{"compound": "Fe3Co3Pt2", "space_group": "Pmmm", "method": "PBEsol", "total magnetic moment per atom [Bohr magnetons per atom]": 1.76}
{"compound": "TlBiCr2O6", "space_group": "Pmm2", "method": "TPSS", "D(E) averaged from about 0.2 eV below to about 0.2 eV above EF [states/eV per atom]": 0.376, "DOS spin polarization near EF [%]": 100, "largest local spin magnetic moment μ_spin [μ_B]": 2.009}
{"compound": "SrHfPt2", "space_group": "Amm2", "method": "LDA", "mass density [g/cm3]": 13.10, "average nearest-neighbor distance ⟨dNN⟩ [Å]": 2.755, "lattice parameter a [Å]": 4.508, "length of lattice vector b [Å]": 3.430, "unit-cell edge length c [Å]": 10.76, "average distance from the Sr site to its 5 nearest neighbors [Å]": 2.925}
{"compound": "Nb2CGa MAX phase", "space_group": "P63/mmc", "method": "PBEsol", "lowest q = 0 optical phonon frequency ν_opt (minus sign if imaginary) [cm⁻¹]": 82.69}
{"compound": "LaScSi2O7", "space_group": "C2", "method": "r2SCAN", "remark": "doubtful", "mh* (harmonic average over directions) [m_0]": 2.651}
{"compound": "Sr3Hf2TiO9", "space_group": "P-3m1", "method": "revPBE", "calculated direct band gap [eV]": 2.807}
{"compound": "LaBiAl2O6", "space_group": "Imm2", "method": "PBE", "electron effective mass m* [m_0]": 0.38}
{"compound": "Hf2CN", "space_group": "P-3m1", "method": "r2SCAN", "calculated bandgap energy [eV]": 0.00}